Calculated properties

Task: estimate the r2SCAN on r2SCAN+rVV10 geometries result for a surface Ti atom (bonded to 5 N, and to F of the adsorbate; level with the adsorbate-free surface's top heavy atom; one of 4 alike) beside intact adsorbed MoF6 on clean (100) surface of TiN (adsorbate coverage of 0.86 per nm²).
Answer: Bader charge of Ti (ground state) 1.88 e, Bader charge of Ti (with the core hole, counting its charge) 1.52 e and range of the initial-state Ti 2p3/2 shifts over the like atoms (highest less lowest) 0.38 eV